DFT results

| crystal | symmetry | method | E$_{form}$ [eV/atom] |
|---|---|---|---|
| cubic CsVF$_3$ (cesium vanadium fluoride) | Pm-3m | DFT-HSE06 | -3.09 |
| trigonal WSi$_5$C$_6$ | P3m1 | AM05 | -0.05 |
| tetragonal Cs$_2$KRbSe$_2$ (cesium potassium rubidium selenide) | P-4m2 | PBEsol+D3(BJ) | -1.10 |
| trigonal CaRuNiO$_6$ (calcium ruthenium nickel oxide) | P312 | DFT-PBEsol | -1.36 |